## chlorine transfer to the surface (AlCl₃* → AlCl₂* + Cl*) on Al-terminated RuAl(100) with an initial Al adatom density of 14.9 nm⁻², 1.07 nm² cell
harmonic transition-state theory on optB88-vdW//rev-vdW-DF2 results
remark: the same calculation in rev-vdW-DF2 missed its lab check on clean surfaces' barriers; the layer is metastable; may be too fast, as any rise to the separated fragments isn't counted
log10 of the forward rate constant in s⁻¹ (200 °C): 9.7
log10 of the forward rate constant in s⁻¹ (300 °C): 10.3
log10 of the forward rate constant in s⁻¹ (400 °C): 10.7
log10 of the reaction probability per collision from the gas (300 °C): 0.0

## elementary step SiH₄* → SiH₃* + H* on CoSi(100) (Co/Si termination, PF₃ precoverage 4.3 nm⁻²), 1.17 nm² cell
harmonic transition-state theory on optB88-vdW//rev-vdW-DF2 results
remark: the same calculation in rev-vdW-DF2 missed its lab check on clean surfaces' barriers
log10 of the forward rate constant in s⁻¹ (200 °C): 11.6
log10 of the forward rate constant in s⁻¹ (300 °C): 11.8
log10 of the forward rate constant in s⁻¹ (400 °C): 12.0
log10 of the backward rate constant in s⁻¹ (300 °C, per site at unit coverages): 12.4
log10 of the reaction probability per collision from the gas (300 °C, if the layer doesn't block it): 0.0

## reaction Co(EtCp)2* → Co(EtCp)* + (EtCp)* on Si-terminated CoSi2(111) precovered with 2.7 N(CH3)2 per nm², 1.49 nm² cell
harmonic transition-state theory on RPBE//rev-vdW-DF2 results
remark: may be too fast, as any rise to the separated fragments isn't counted; the reactant is unbound in this method, so this means little
log10 of the forward rate constant in s⁻¹ (200 °C): -18.9
log10 of the forward rate constant in s⁻¹ (300 °C): -13.5
log10 of the forward rate constant in s⁻¹ (400 °C): -9.7

## elementary step ScBr₃* → ScBr₂* + Br* over Al/Sc-terminated Al₃Sc(111) with 16.4 Al adatoms per nm², 1.16 nm² cell
harmonic transition-state theory on RPBE//rev-vdW-DF2 results
remark: the surface itself rearranges; the barrier may be too high, as the path starts above the reactants' lowest state; may be too fast, as any rise to the separated fragments isn't counted
log10 of the forward rate constant in s⁻¹ (200 °C): 2.9
log10 of the forward rate constant in s⁻¹ (300 °C): 4.6
log10 of the forward rate constant in s⁻¹ (400 °C): 5.8

## the reaction Ni(EtCp)2* → Ni(cyclo[C(CHCH3)CHCHCHCH])(EtCp)* + H* on Ni/Si-terminated NiSi(111) precovered with 2.6 N(CH3)2 per nm², 1.54 nm² cell
harmonic transition-state theory on r2SCAN+rVV10//rev-vdW-DF2 results
remark: the same calculation in rev-vdW-DF2 missed its lab check on clean surfaces' barriers; may be too fast, as any rise to the separated fragments isn't counted
log10 of the forward rate constant in s⁻¹ (200 °C): 3.0
log10 of the forward rate constant in s⁻¹ (300 °C): 4.9
log10 of the forward rate constant in s⁻¹ (400 °C): 6.2

## the reaction RuCl2(CO)3* → RuCl(CO)3* + Cl* on Ru/Si-terminated CsCl-type RuSi(110) precovered with 4.1 I per nm², 0.97 nm² cell
harmonic transition-state theory on rev-vdW-DF2 results
remark: this method missed its lab check on clean surfaces' barriers; may be too fast, as any rise to the separated fragments isn't counted
log10 of the forward rate constant in s⁻¹ (200 °C): 4.3
log10 of the forward rate constant in s⁻¹ (300 °C): 5.8
log10 of the forward rate constant in s⁻¹ (400 °C): 6.9

## dissociation of adsorbed CH₂C(OH)CHCO into adsorbed CH₂C(O)CHCO and H on Pt(111)
harmonic transition-state theory on optB88-vdW//rev-vdW-DF2 results
remark: the same calculation in rev-vdW-DF2 missed its lab check on barriers
log10 of the forward rate constant in s⁻¹ (200 °C): 8.4
log10 of the forward rate constant in s⁻¹ (300 °C): 9.2
log10 of the forward rate constant in s⁻¹ (400 °C): 9.8
log10 of the backward rate constant in s⁻¹ (300 °C, per site at unit coverages): 9.6
log10 of the reaction probability per collision from the gas (300 °C): 0.0

## reaction Rh(EtCp)(chd)* + O* → Rh(EtCp)* + cyclo[CH(O)CHCH2CH2CHCH]* on Rh(211) precovered with 7.9 O per nm², 1.78 nm² cell, chd: 1,3-cyclohexadiene
harmonic transition-state theory on RPBE//rev-vdW-DF2 results
remark: the layer rearranges into a higher form than its reference, and a lower one may exist; an adsorbate's ring lies on the surface, and has nearly left its metal; the barrier may be too high, as the path starts above the reactants' lowest state; the barrier may be too low, as DFT didn't follow the whole path; DFT didn't follow the whole path; may be too fast, as any rise to the separated fragments isn't counted
log10 of the forward rate constant in s⁻¹ (200 °C, per site at unit coverages): -17.8
log10 of the forward rate constant in s⁻¹ (300 °C, per site at unit coverages): -12.3
log10 of the forward rate constant in s⁻¹ (400 °C, per site at unit coverages): -8.5

## reaction MoH2Cp2* + O* → MoH2(cyclo[CCHCHCHCH])(Cp)* + OH* on Mo(321) precovered with 10.8 O per nm², 1.67 nm² cell
harmonic transition-state theory on optB88-vdW//rev-vdW-DF2 results
remark: the same calculation in rev-vdW-DF2 missed its lab check on clean surfaces' barriers; an adsorbate's ring lies on the surface, and has nearly left its metal; an adsorbed state may be short-lived; it may split as it lands; the barrier may be far too high, as the path may not begin at the reactant's lowest pose; may be too fast, as any rise to the separated fragments isn't counted
log10 of the forward rate constant in s⁻¹ (200 °C, per site at unit coverages): -7.0
log10 of the forward rate constant in s⁻¹ (300 °C, per site at unit coverages): -3.5
log10 of the forward rate constant in s⁻¹ (400 °C, per site at unit coverages): -1.0

## reaction Hf(N(CH3)2)Cp(NH)* + H* → HfCp(NH)* + HN(CH3)2* on Hf/N-terminated HfN(100)
harmonic transition-state theory on optB88-vdW//rev-vdW-DF2 results
remark: the same calculation in rev-vdW-DF2 missed its lab check on barriers; a lower minimum lies just before the saddle
log10 of the forward rate constant in s⁻¹ (200 °C, per site at unit coverages): -7.8
log10 of the forward rate constant in s⁻¹ (300 °C, per site at unit coverages): -4.1
log10 of the forward rate constant in s⁻¹ (400 °C, per site at unit coverages): -1.5

## the reaction Ni(CH3CH(CH3)NC(CH3)NC(CH3)CH3)* → Ni* + CH3CH(CH3)NC(CH3)NC(CH3)CH3* on Al-terminated Ni2Al3(10-11)
harmonic transition-state theory on RPBE//rev-vdW-DF2 results
remark: the barrier may be far too high, as the top wasn't joined to the reactant; no saddle, as the path falls straight to the products
log10 of the forward rate constant in s⁻¹ (200 °C): 6.1
log10 of the forward rate constant in s⁻¹ (300 °C): 7.1
log10 of the forward rate constant in s⁻¹ (400 °C): 7.8
log10 of the backward rate constant in s⁻¹ (300 °C, per site at unit coverages): 7.4

## the reaction CH2CHCH(CH2)O* → CH2CCH(CH2)O* + H* on Ir(100)
harmonic transition-state theory on rev-vdW-DF2 results
remark: this method missed its lab check on barriers
log10 of the forward rate constant in s⁻¹ (200 °C): 9.3
log10 of the forward rate constant in s⁻¹ (300 °C): 10.0
log10 of the forward rate constant in s⁻¹ (400 °C): 10.5
log10 of the backward rate constant in s⁻¹ (300 °C, per site at unit coverages): 7.7

## dissociation of adsorbed SiCl₂CH₃ into adsorbed SiClCH₃ and Cl on Si/Ti-terminated C54 TiSi₂(131) (a < b < c setting)
harmonic transition-state theory on optB88-vdW//rev-vdW-DF2 results
remark: the same calculation in rev-vdW-DF2 missed its lab check on barriers
log10 of the forward rate constant in s⁻¹ (200 °C): 12.5
log10 of the forward rate constant in s⁻¹ (300 °C): 12.6
log10 of the forward rate constant in s⁻¹ (400 °C): 12.6
log10 of the backward rate constant in s⁻¹ (300 °C, per site at unit coverages): 8.0

## the reaction HF* → F* + H* on Al/Cu-terminated θ-CuAl2(101)
harmonic transition-state theory on optB88-vdW//rev-vdW-DF2 results
remark: the same calculation in rev-vdW-DF2 missed its lab check on barriers
log10 of the forward rate constant in s⁻¹ (200 °C): 12.5
log10 of the forward rate constant in s⁻¹ (300 °C): 12.4
log10 of the forward rate constant in s⁻¹ (400 °C): 12.2
log10 of the backward rate constant in s⁻¹ (300 °C, per site at unit coverages): -1.5
log10 of the reaction probability per collision from the gas (300 °C): -0.1

## hydrogen loss from adsorbed SiHI₂ (SiHI₂* → SiI₂* + H*) on the Mo/Si-terminated (110) slab of tetragonal MoSi₂
harmonic transition-state theory on RPBE//rev-vdW-DF2 results
log10 of the forward rate constant in s⁻¹ (200 °C): 4.9
log10 of the forward rate constant in s⁻¹ (300 °C): 6.4
log10 of the forward rate constant in s⁻¹ (400 °C): 7.4
log10 of the backward rate constant in s⁻¹ (300 °C, per site at unit coverages): 8.2

## surface reaction AlH(CH₃)₂* → Al(CH₃)₂* + H* on NiAl (110), Al/Ni-terminated, carrying 3.0 EtCp per nm² beforehand, 1.64 nm² cell
harmonic transition-state theory on RPBE//rev-vdW-DF2 results
remark: the layer rearranges into a higher form than its reference, and a lower one may exist
log10 of the forward rate constant in s⁻¹ (200 °C): 12.1
log10 of the forward rate constant in s⁻¹ (300 °C): 12.3
log10 of the forward rate constant in s⁻¹ (400 °C): 12.5
log10 of the backward rate constant in s⁻¹ (300 °C, per site at unit coverages): 11.4

## loss of one H atom from adsorbed HCOOH to the Ru(0001) surface, leaving HCOO* and H*, at a CH₃ precoverage of 5.9 per nm², 1.02 nm² cell
harmonic transition-state theory on rev-vdW-DF2 results
remark: this method missed its lab check on clean surfaces' barriers
log10 of the forward rate constant in s⁻¹ (200 °C): 13.0
log10 of the forward rate constant in s⁻¹ (300 °C): 13.0
log10 of the forward rate constant in s⁻¹ (400 °C): 13.1
log10 of the backward rate constant in s⁻¹ (300 °C, per site at unit coverages): 1.5

## SiHCl₃* → SiHCl₂* + Cl* on the Si-terminated NbSi₂(10-12) surface with 3.9 CH₃O/nm² preadsorbed, 1.53 nm² cell
harmonic transition-state theory on rev-vdW-DF2 results
remark: this method missed its lab check on clean surfaces' barriers; it may split as it lands; the path may rise further; only an estimate, as no saddle converged; may be too fast, as any rise to the separated fragments isn't counted
log10 of the forward rate constant in s⁻¹ (200 °C): 7.8
log10 of the forward rate constant in s⁻¹ (300 °C): 8.5
log10 of the forward rate constant in s⁻¹ (400 °C): 9.0

## SiBrN(CH₃)₂* → SiN(CH₃)₂* + Br* on the Si-terminated Mo₅Si₃(110) surface
harmonic transition-state theory on RPBE//rev-vdW-DF2 results
log10 of the forward rate constant in s⁻¹ (200 °C): 9.4
log10 of the forward rate constant in s⁻¹ (300 °C): 10.0
log10 of the forward rate constant in s⁻¹ (400 °C): 10.4
log10 of the backward rate constant in s⁻¹ (300 °C, per site at unit coverages): 3.9

## dissociation of adsorbed CH₃CH₂I into adsorbed CH₃CHI and H on Co(0001)
harmonic transition-state theory on r2SCAN+rVV10//rev-vdW-DF2 results
remark: the same calculation in rev-vdW-DF2 missed its lab check on barriers; the path may rise further; only an estimate, as no saddle converged; a reactant or product has no intact minimum; further bonds break past the saddle
log10 of the forward rate constant in s⁻¹ (200 °C): 11.7
log10 of the forward rate constant in s⁻¹ (300 °C): 11.8
log10 of the forward rate constant in s⁻¹ (400 °C): 11.8
log10 of the reaction probability per collision from the gas (300 °C): 0.0

## Al(CH₃)₂Cl* dissociation into Al(CH₃)₂* and Cl* on Al-terminated Al₃Ti(110) with 6.4 preadsorbed I atoms per nm², 1.4 nm² cell
harmonic transition-state theory on optB88-vdW//rev-vdW-DF2 results
remark: the same calculation in rev-vdW-DF2 missed its lab check on clean surfaces' barriers; the surface itself rearranges; the layer rearranges into a lower form than its reference; an adsorbed state may be short-lived; the layer has a lower arrangement that the search missed; the saddle has no imaginary mode on a rigid slab; counts from the reactant's rearranged layer; the top may be too high, as its layer is in a higher form than the reactant's; may be too fast, as any rise to the separated fragments isn't counted
log10 of the forward rate constant in s⁻¹ (200 °C): 4.3
log10 of the forward rate constant in s⁻¹ (300 °C): 5.7
log10 of the forward rate constant in s⁻¹ (400 °C): 6.6